Simulation summary

the aqueous oxidation of the Si-Si bond of Si(OH)3-SiH3 (a cluster model of silicon) by H2O2 with HCl, 3 further explicit waters, etchant at 1 mol/L, its parts already together, multistep oxidation / ωB97M-V/C-PCM//B3LYP-D4 (remark: this method missed its lab check; the change with temperature is unreliable) / common logarithm of the transition-state theory (TST) rate per bond per second with 1 molar pre-associated etchant at 80 °C -1.0
H-covered Si(001)-2×1, strained by +1.5% in its plane, reaction Si2H6(g) + H* → SiH3* + SiH4(g) (exchange with a surface group; the molecule's Si atom gives one of its own H atoms to the leaving group, and takes the surface's) at a surface Si atom, 2.44 nm² cell / r²SCAN+rVV10 (remark: not checked against measurements) / activation energy with respect to the adsorbed reactant 1.88 eV / ETS relative to separated reactants 1.53 eV / backward barrier from an intermediate 1.97 eV / maximum uphill energy along the full pathway through desorption, from any state to any later one 1.88 eV
a-InGaZnO₄ at a low density of 5.53 g/cm³, O atom (bonded to 2 In, 1 Ga and 1 Zn; 3.57 Å from the defect) at an O vacancy (charge 0; the missing O was bonded to 2 In and 2 Ga; nearest metals Ga at 1.7 Å, In at 1.8 Å, In at 2.4 Å, Ga at 2.5 Å and In at 3.3 Å) / r2SCAN (remark: such values missed their lab check; a learned potential made the glass) / NQCC C_Q for ¹⁷O 3.74 MHz / electric field gradient asymmetry parameter 0.26
amorphous In-Ga-Zn-O (In:Ga:Zn = 3:1:2), O atom (bonded to 2 In and 1 Ga; 3.94 Å from the defect) at an O vacancy (charge +2; the missing O was bonded to 3 In and 1 Zn; nearest metals Zn at 1.9 Å, In at 1.9 Å, In at 2.6 Å, In at 2.9 Å and In at 3.0 Å) / r2SCAN (remark: such values missed their lab check; a learned potential made the glass) / NQCC C_Q for ¹⁷O 5.66 MHz / electric field gradient asymmetry parameter 0.11
a-SiO₂ with a surface OH coverage of 4.1 per nm², inhibitor layer of butylamine (bound by BuNH2 + OH* → C4H10N* + H2O), 1.45 nm² cell / optB88-vdW//r²SCAN+rVV10 (remark: r2SCAN+rVV10 missed its lab check on layers' densities and losses; one patch of a glass that a learned potential made; the slab has a lower form; this layer may not form) / stepwise reaction energy per added molecule for a coverage increase from 0 to 0.7 molecules/nm² -0.17 eV / stepwise reaction energy per added molecule for a coverage increase from 0.7 to 1.4 molecules/nm² 0.05 eV / stepwise reaction energy per added molecule for a coverage increase from 1.4 to 2.1 molecules/nm² 0.06 eV / stepwise reaction energy per added molecule for a coverage increase from 2.1 to 2.8 molecules/nm² -0.02 eV
Mo/MoO₂/Mo via interface, bcc (110) on both sides, with ≈7 Å of melt-quenched MoO₂, mean of 3 small samples, listed from the bottom up, close-packed rows parallel / r2SCAN (remark: this method missed its lab check; a learned potential made the glass; the film has reacted with the leads) / minimum rigid work of separation over all cuts 2.72 J/m2 / work of separation with relaxation, at the weakest rigid cut 1.44 J/m2
PtSi(011) (Si termination, axes b < a < c) with a CN adlayer, 1.58 nm² cell / RPBE//rev-vdW-DF2 (remark: not checked against measurements) / E_f/adsorbate (mean) at 0.6 per nm², gas references CH₄, NH₃ and H₂ 2.49 eV / E_f/adsorbate (mean) at 2.5 per nm², gas references CH₄, NH₃ and H₂ 2.56 eV / E_f/adsorbate (mean) at 5.1 per nm², gas references CH₄, NH₃ and H₂ 2.64 eV / E_f/adsorbate (mean) at 10.1 per nm², gas references CH₄, NH₃ and H₂ 3.38 eV
HfO2/SiO2 on Si0.75Ge0.25(001) strained to Si, O atom (bonded to 1 Si at 1.66 Å and 1 P at 1.66 Å with an angle of 152°; bonded to the added P; 0.1 Å into the Si0.75Ge0.25 from the Si0.75Ge0.25/SiO2 interface at the channel's upper face) at a Si dangling bond (backed by one Ge, one O and one Si) with P in place of the Si (charge 0; 0.5 Å into the Si0.75Ge0.25 from the Si0.75Ge0.25/SiO2 interface at the channel's upper face) in a stack / HSE06 ΔSCF (remark: atoms' shifts narrowly missed their lab check; one small model of the interface; the alloy is an ordered stand-in) / O 1s core-level shift relative to the same atom in the defect-free structure 0.09 eV
SiCl₂I(ads) → SiClI(ads) + Cl(ads) on Si-terminated CoSi₂(111) / RPBE//rev-vdW-DF2 / Ea from the adsorbed reactant 0.32 eV
gaseous WOCl4(OH2), name: aquatetrachlorooxotungsten / ωB97M-V//ωB97X-D3(BJ) (remark: not checked against measurements) / vertical ionisation energy (VIE) 10.94 eV / adiabatic ionization energy 9.96 eV / vertical electron affinity (VEA) 3.32 eV / adiabatic electron affinity Eea 3.66 eV / anion vertical electron detachment energy (VEDE) 3.96 eV
beta-Si₃N₄, substitutional C impurity at the N site, 2c (on the threefold axis) N site, neutral, 1 unpaired electron, 1e20 defects/cm³ / r²SCAN + T-matrix and Boltzmann transport (remark: this method missed its lab check; leaves out scattering by the defect's spin or reorientation; this method makes the pure crystal's conductivity far too high) / mean rate of pure mass-difference scattering of phonons by defects at 2 THz 0.00063 ns⁻¹ / mean rate of pure mass-difference scattering of phonons by defects at 3 THz 0.0043 ns⁻¹ / mean rate of pure mass-difference scattering of phonons by defects at 4 THz 0.0088 ns⁻¹ / mean rate of pure mass-difference scattering of phonons by defects at 6 THz 0.064 ns⁻¹ / mean rate of pure mass-difference scattering of phonons by defects at 8 THz 0.34 ns⁻¹ / mean rate of pure mass-difference scattering of phonons by defects at 12 THz 2.9 ns⁻¹
gas-phase EI fragmentation pathway SeOF₄ + e⁻ → SeOF₃ + F⁺ + 2e⁻ / CCSD(T)//ωB97X-D3(BJ) (remark: not checked against measurements) / thermodynamic threshold (T = 0 K) 20.60 eV
Ru(0001) with one hcp-bound O atom per four top-layer Ru atoms (2×2 periodicity), Si atom (bonded to 4 C) of intact adsorbed SiMe4, coverage 0.99 per nm² / r²SCAN ΔSCF on r²SCAN+rVV10 geometries (remark: not checked against measurements) / initial-state part of the Si 2p3/2 shift (relative to Si bonded to 4 C in gaseous SiMe4, after adding the adsorbate-free surface's work function) 1.01 eV
gas-phase dissociative electron attachment e⁻ + BMe(NH2)2 → B(NH2)2 + CH3⁻ / r²SCAN-D4//ωB97X-D3(BJ) (remark: not checked against measurements) / thermodynamic threshold (T = 0 K) 4.23 eV
iridium cluster containing 6 atoms, supported on molybdenum(110), lowest flat-lying form / r²SCAN+rVV10 / shortest Ir-Ir distance in the cluster 2.73 Å / shortest bond length to surface Mo 2.43 Å / Σq_Bader over the cluster atoms -4.47 e / Hirshfeld-partitioned net spin moment on the supported cluster 0.0 μ_B / adhesion energy relative to the free cluster frozen in its supported geometry (positive = bound) 34.09 eV
the reaction Rh(EtCp)(chd)* + H* → Rh(chd)* + EtCpH* on Rh(111), EtCpH: 1-ethylcyclopentadiene, chd: 1,3-cyclohexadiene / optB88-vdW//rev-vdW-DF2 (remark: the same calculation in rev-vdW-DF2 missed its lab check; the path may rise further; only an estimate, as no saddle converged) / ETS − EIS, with the reactants adsorbed separately as the initial state 0.71 eV
HexSH adsorbed on hydroxylated monoclinic ZrO2(-111), with 4.5 bridging OH per nm², coverage 0.75 per nm², reacted: split into C6H13S (on Zr) and H (on O), 1 S-H bond opened / rev-vdW-DF2//r²SCAN+rVV10 (remark: not checked against measurements; other products may be lower) / reactive adsorption energy E_ads vs. gas-phase adsorbate (more negative = stronger binding) -1.11 eV
N on O's site in amorphous In-Ga-Zn oxide (In:Ga:Zn = 5:1:3), at an O site originally bonded to Ga at 1.88 Å, In at 2.16 Å, In at 2.18 Å, In at 2.23 Å / HSE06 (remark: a learned potential made the glass; not checked against measurements, and a related check on crystals missed; a single hole may be bound too weakly; one site in one model) / donor ionization energy (+1/0) 0.39 eV / (0/-1) thermodynamic transition level below the conduction band edge 0.49 eV / (+1/0) thermodynamic transition level above the valence band edge 1.65 eV / acceptor ionization energy (0/-1) 1.55 eV
the gas-phase dissociative ionization e⁻ + Si2Br6 → SiBr3⁺ + SiBr3 + 2 e⁻, parent molecule: hexabromodisilane / ωB97M-V//ωB97X-D3(BJ) (remark: not checked against measurements) / thermodynamic threshold (T = 0 K) 10.72 eV
gaseous Bi(NMe2), name: (dimethylamido)bismuth / ωB97M-V//ωB97X-D3(BJ) (remark: a ground state's spin is unsure) / GS spin multiplicity 3
van der Waals stack of 4 MoSe₂ layers ordered AbA, BcB, CaC, AbA from the bottom up, sites lettered from the bottom, anions in capitals / LDA (remark: not checked against measurements) / lattice const. (fixed to the 1L value) 3.244 Å / out-of-plane potential difference (top minus bottom, in vacuum) -208.0 mV / perpendicular 2D polarization P⊥ (positive from bottom to top) -1.842 pC/m
regular Si-N bond near the interface of nitrided SiO2 on the polar faces of 4H-SiC, 0.3 Å into the amorphous SiO2 from interface 1, the Si face, (0001), of 4H-SiC against nitrided SiO2, total charge 0, reaction: Si-N + H2 → Si-H + H-N / HISS (remark: one path at one site in one model; more than one step, with one saddle converged; not checked against measurements) / forward reaction barrier 2.08 eV / barrier height for the reverse reaction 1.42 eV
Ge-I, substitutional W atom, in its lowest form at each charge / HSE06 / Ω_rel at q = 0 4.8 Å3 / strain derivative of the formation energy in charge state 0 under tensile biaxial strain in the (001) plane -28 meV/% / formation energy change per unit tensile strain under [110] uniaxial stress, defect charge 0 -14 meV/%
the reaction CH3C(O)CC(CH3)O* → CH3C(O)CC(CH2)O* + H* on Ir(211) / optB88-vdW//rev-vdW-DF2 (remark: the same calculation in rev-vdW-DF2 missed its lab check; the barrier may be too low, as DFT didn't follow the whole path) / Ea from the adsorbed reactant 0.89 eV